- NiPd2Ge4 (R-3m): r2SCAN V/N 16.4 Å³ per atom
- Au3 Cu1 Mg1 (C2/c, No. 15): r2SCAN DOS at EF with SOC 0.28 per eV per atom
- Ba2 Br1 Gd1 O3 (P4/nmm, No. 129): r2SCAN energy above the hull (EAH) 5 meV per atom, cohesive energy 5.67 eV per atom, calculated density 6.10 g cm⁻³
- B4 Mg1 Ru1 (Pbam, No. 55): r2SCAN V/N 9.3 Å³ per atom
- BaNiZn2 (Cmcm): r2SCAN bulk elastic modulus 50 GPa
- Fr2 Pb1 Zn1 (Cmcm, No. 63): r2SCAN francium electric field gradient (Vzz) -7.72 ×10²¹ V/m², ηQ(Fr) 0.05, zinc electric field gradient (Vzz) -11.7 ×10²¹ V/m², ηQ(Zn) 0.39, Zn quadrupolar coupling magnitude 34.4 MHz, frequency of the uppermost Zn NQR line 10.0 MHz
- Br5 Cu1 K1 Sr1 (C2/c, No. 15): r2SCAN+U+rVV10 formation energy per atom -1.48 eV per atom
- As1 Cl1 I2 Zn3 (Pm, No. 6): r2SCAN+rVV10 I 5p orbital occupancy per atom 5.5, mean energy of the filled iodine 5p states measured from the valence band edge -2.73 eV, Cl 3p orbital occupancy per atom 5.7, mean energy of the filled chlorine 3p states measured from the valence band edge -4.04 eV
- Hf2 Sb1 Zr1 (Cmcm, No. 63): r2SCAN ε1 at 633 nm -1.0, Im(ε) at 633 nm 17
- O6 Pu1 Rb3 Y2 (C2/m, No. 12): r2SCAN CBM effective mass 0.75 m_e
- Br2 Er1 Gd1 O2 (P4mm, No. 99): r2SCAN+rVV10 formation energy per atom -3.26 eV per atom
- Sr2CoReO6 (R-3): r2SCAN+U ρ × λ (worst axis) 433 ×10⁻¹⁶ Ω m², transport spin polarization Pt -100 %